Computed values

formula & space group & case & functional & density of states within about 0.4 eV of the Fermi level [states/eV per atom] \\
\hline
ordered Ta₀.₅Nb₀.₅W₃ & Cmmm & neutral V_W center (site 1 of 3), 32 atoms per supercell & r2SCAN+rVV10+SOC & 0.483 \\
YZnIn2 & P4/mmm & La substituting for Y, 1 in 8 & HSE06 & 0.309 \\